Calculated properties

| compound | case | method | remark | result |
|---|---|---|---|---|
| gaseous 4-MeC6H4NH2 | name: 4-methylaniline | G0W0@ωB97X-D3(BJ)//ωB97X-D3(BJ) | - | ionization energy of occupied level 13, counted from the highest, degenerate levels grouped 17.1 eV; ionization energy of occupied level 14, counted from the highest, degenerate levels grouped 19.0 eV; ionization energy of occupied level 15, counted from the highest, degenerate levels grouped 19.8 eV |
| gaseous CoCp(CO)(thf) | name: carbonyl(cyclopentadienyl)(tetrahydrofuran)cobalt | G0W0@ωB97X-D3(BJ)//ωB97X-D3(BJ) | not checked against measurements; a ground state's spin is unsure | ionization energy of occupied level 13, counted from the highest, degenerate levels grouped 10.7 eV; ionization energy of occupied level 14, counted from the highest, degenerate levels grouped 12.5 eV; ionization energy of occupied level 15, counted from the highest, degenerate levels grouped 12.6 eV; ionization energy of occupied level 16, counted from the highest, degenerate levels grouped 12.7 eV; ionization energy of occupied level 17, counted from the highest, degenerate levels grouped 13.0 eV; ionization energy of occupied level 18, counted from the highest, degenerate levels grouped 13.1 eV |
| gaseous Ga(OAc)2 | name: bis(acetato)gallium | G0W0@ωB97X-D3(BJ)//ωB97X-D3(BJ) | not checked against measurements | ionization energy of occupied level 13, counted from the highest, degenerate levels grouped 16.4 eV; ionization energy of occupied level 14, counted from the highest, degenerate levels grouped 16.7 eV; ionization energy of occupied level 15, counted from the highest, degenerate levels grouped 18.5 eV; ionization energy of occupied level 16, counted from the highest, degenerate levels grouped 19.0 eV; ionization energy of occupied level 17, counted from the highest, degenerate levels grouped 24.4 eV; ionization energy of occupied level 18, counted from the highest, degenerate levels grouped 24.5 eV |
| gaseous TMDSO | name: 1,1,3,3-tetramethyldisiloxane | G0W0@ωB97X-D3(BJ)//ωB97X-D3(BJ) | not checked against measurements | ionization energy of occupied level 13, counted from the highest, degenerate levels grouped 22.2 eV; ionization energy of occupied level 14, counted from the highest, degenerate levels grouped 22.9 eV; ionization energy of occupied level 15, counted from the highest, degenerate levels grouped 30.3 eV |